Calculated properties

- aluminum nitride, defect pair of aluminum-site zinc and a nitrogen vacancy, net spin 1 μB at charge +1 and 0 μB at charge 0: r²SCAN (remark: such energies were too low in their lab check) vertical emission energy if radiative (electron capture at charge +1) 2.82 eV, vertical photoionization energy (electron release from charge 0) 4.90 eV, vertical photoionization energy (hole release from charge +1) 2.08 eV